Calculated properties

HSE06 hybrid DFT run on CdHgS2 in P21 finished: computed band-gap energy = 1.3 eV
DFT (PBEsol) run on tetragonal CdAs2 in No. 98, -1.6% biaxial strain in the (100) plane (remark: doubtful: the gap is so narrow that the bands may be inverted) finished: hole effective mass m_h* harmonically averaged over directions = 0.177 m₀; vs experimental value: unstrained CdAs2 (tetragonal, I4122): hole mass 0.346 m_e (single crystal, transverse, cyclotron resonance)
HSE06 hybrid DFT run on Li2BaGeSTeSe2 in Cm finished: computed minimum vertical band gap = 1.992 eV
DFT-LDA run on tetragonal K2BrI in No. 123 finished: elastic stiffness c13 = 4.36 GPa, elastic stiffness c33 = 44.03 GPa, elastic stiffness c44 = 3.98 GPa, VRH Poisson's ratio = 0.299, longitudinal sound velocity v_l (polycrystalline) = 2.961 km/s, aggregate shear-wave velocity V_S = 1.586 km/s
r2SCAN meta-GGA run on trigonal SrPb2Te3 in No. 164, on the lattice of SrCa2Te3 finished: median optical excitation energy = 3.292 eV
DFT (PBEsol) run on tetragonal NaTaF6 in No. 132 finished: ε(0) = 15
r2SCAN meta-GGA run on monoclinic HfNb2MoC4 in No. 12, +1.5% uniaxial strain along [001], other dimensions held finished: density of states within about 0.2 eV of the Fermi energy = 0.405 states/eV per atom, strain energy = 3.595 meV per atom, uniaxial normal stress (compression negative) = 6.870 GPa
GLLB-SC run on AlSe, sheet finished: computed band-gap energy = 3.4 eV
TPSS run on orthorhombic Rb2PbTe2 in No. 72, +1.5% biaxial strain in the (001) plane finished: computed minimum vertical band gap = 1.660 eV
MACE-MPA-0 (machine-learned potential) run on hexagonal Zr2Sn in No. 194 finished: lowest zone-centre optic mode frequency (negative when imaginary) = 67.85 1/cm
r2SCAN meta-GGA run on rhombohedral Sc4PdCo3 in No. 166 finished: crystal density = 6.117 g/cm³, nearest-neighbor distance averaged over all atoms = 2.662 angstrom, lattice parameter along the a axis = 4.464 angstrom, c = 21.86 angstrom, average distance from the Co site to its first coordination shell = 2.866 angstrom
PET-MAD-S 1.6 (machine-learned potential) run on triclinic MgAuF5 in No. 2 finished: bulk modulus K = 42 GPa